DFT results

According to r²SCAN, Cd substituting for Al (next to 2 Co, 2 Ni and 4 Pt) in CoPt3Ni2Al6 [C2/m] (1 in 12) (remark: not the ground state) has a density of states within about 0.4 eV of the Fermi level of 0.326 states/eV per atom, a spin polarisation near the Fermi level of -6.95 %, a net spin moment of the cell of 3.352 μB and a largest spin moment on one atom of 1.536 μB. According to optB88-vdW, TaHf2S4Se2 [Cm] has a density of states within about 0.4 eV of the Fermi level of 0.482 states/eV per atom. At the HSE level, Sr4Ti4O11 [Pmm2] shows a density of states within about 0.4 eV of the Fermi level of 0.152 states/eV per atom, a spin polarisation near the Fermi level of 58.60 % and a largest spin moment on one atom of 0.278 μB. According to GGA-PBEsol, Zn substituting for Pd in LaPdP [P63/mmc] (1 in 8) (remark: doubtful) has a density of states within about 0.4 eV of the Fermi level of 0.530 states/eV per atom. According to r2SCAN+rVV10, Bi substituting for Ta in L12 TaRh3 [Pm-3m] (1 in 8) has a density of states within about 0.4 eV of the Fermi level of 0.578 states/eV per atom. According to HSE, a substitutional Re impurity at the In site in InBi [P4/nmm] (6.25% Re doping) has a density of states within about 0.4 eV of the Fermi level of 0.368 states/eV per atom. At the GGA-PBEsol level, a neutral O interstitial in AgAl [P21/m] (32 atoms per supercell) shows a density of states within about 0.4 eV of the Fermi level of 0.231 states/eV per atom. According to vdW-DF, a neutral Y vacancy (next to 5 Se and 1 Zn) in Y4ZnSe3 [I4/mmm] (32-atom cell) has a density of states within about 0.4 eV of the Fermi level of 0.540 states/eV per atom. At the r²SCAN level, a substitutional Cd impurity at the Cr site in C15 TiCr2 (site fraction 1/16) shows a density of states within about 0.4 eV of the Fermi level of 0.800 states/eV per atom. At the OFR2 level, a neutral H interstitial in ZrTa2Ir9 [P4/mmm] (24-atom cell) shows a density of states within about 0.4 eV of the Fermi level of 0.413 states/eV per atom. At the HSE level, Sb substituting for Ag in Ba2AgO3 [Immm] (1 in 5) shows a density of states within about 0.4 eV of the Fermi level of 0.094 states/eV per atom. According to r²SCAN, a substitutional Cd impurity at the In site (next to 4 Sb) in In3NSb2 [I-4m2] (site fraction 1/15) has a density of states within about 0.4 eV of the Fermi level of 0.259 states/eV per atom. According to GGA-PBEsol, a neutral C interstitial in Hf2TaNbC4 [R-3m] (32-atom cell) has a density of states within about 0.4 eV of the Fermi level of 0.268 states/eV per atom. At the LDA level, a neutral Sr-on-Ti antisite in Sr2TiTaO6 [Fm-3m] (40 atoms per supercell) shows a density of states within about 0.4 eV of the Fermi level of 0.115 states/eV per atom. According to SCAN, MgYNiCu [F-43m] has a density of states within about 0.4 eV of the Fermi level of 0.639 states/eV per atom. According to AM05, La3AlO [Cmcm] has a density of states within about 0.4 eV of the Fermi level of 0.906 states/eV per atom. At the r2SCAN+SOC level, a neutral vacancy on the Pt sublattice in W2RuPt [I4/mmm] (32 atoms per supercell) shows a density of states within about 0.4 eV of the Fermi level of 0.537 states/eV per atom. At the r²SCAN level, SnGe6Si [R3m] shows a density of states within about 0.4 eV of the Fermi level of 0.034 states/eV per atom. At the AM05 level, MgAu6 [P4/mmm] shows a density of states within about 0.4 eV of the Fermi level of 0.283 states/eV per atom. At the MS1 level, a neutral Cr-on-Al antisite (next to 12 Al) in CrAl7 [Fm-3m] (32 atoms per supercell) shows a density of states within about 0.4 eV of the Fermi level of 0.389 states/eV per atom, a spin polarisation near the Fermi level of 3.36 % and a largest spin moment on one atom of 3.289 μB. At the r²SCAN level, a substitutional O impurity at the S site (next to 1 Cd and 3 Mo) in Mo6CdS8 [R-3] (site fraction 1/16) shows a density of states within about 0.4 eV of the Fermi level of 0.550 states/eV per atom. According to GGA-PBEsol, AlGa3N2PSb [Imm2] has a density of states within about 0.4 eV of the Fermi level of 0.162 states/eV per atom and an energy of mixing from Ga4N2PSb and Al4N2PSb in the Amm2 structure of 5.838 meV/atom. According to r2SCAN-L, a substitutional Y impurity at the La site (9-fold site) in La2Pt2Ge3 [P21/m] (site fraction 1/8) has a density of states within about 0.4 eV of the Fermi level of 0.419 states/eV per atom. At the GGA-PBEsol level, a substitutional Cd impurity at the Al site in CaZn4Al2 [I4/mmm] (site fraction 1/8) shows a density of states within about 0.4 eV of the Fermi level of 0.365 states/eV per atom. At the r²SCAN level, a substitutional Cu impurity at the Au site (next to 10 Au and 2 Sc) in ScAu5 [P-62m] (site fraction 1/30) shows a density of states within about 0.4 eV of the Fermi level of 0.483 states/eV per atom. At the GGA-PBEsol level, Ta substituting for Ti (site 2 of 3) in Ti5In6 [C2/m] (1 in 15) shows a density of states within about 0.4 eV of the Fermi level of 0.849 states/eV per atom. At the r2SCAN-L level, a substitutional I impurity at the S site in TaSnSSe3 [P3m1] (site fraction 1/4) (remark: doubtful: the average over energy may be far from the value at the Fermi level itself, and can even change the other way) shows a density of states within about 0.4 eV of the Fermi level of 0.286 states/eV per atom. At the GGA-PBEsol level, a neutral vacancy on the Ag sublattice (site 2 of 6) in Ag15In4Bi [P4/mmm] (40 atoms per supercell) shows a density of states within about 0.4 eV of the Fermi level of 0.324 states/eV per atom. At the r²SCAN level, Ti3Nb2Al2C3 [R3m] shows a density of states within about 0.4 eV of the Fermi level of 0.331 states/eV per atom. According to r²SCAN, Nb2VWC3 [R3m] has a density of states within about 0.4 eV of the Fermi level of 0.388 states/eV per atom. At the HISS level, CaMg2LaAg4 [R-3m] shows a density of states within about 0.4 eV of the Fermi level of 0.465 states/eV per atom. According to GGA-PBEsol, a neutral Ca-on-Bi antisite (site 2 of 2) in CaBi2RuO6 [R3] (30-atom cell) has a density of states within about 0.4 eV of the Fermi level of 0.345 states/eV per atom, a spin polarisation near the Fermi level of -67.07 %, a net spin moment of the cell of 7 μB and a largest spin moment on one atom of 1.352 μB.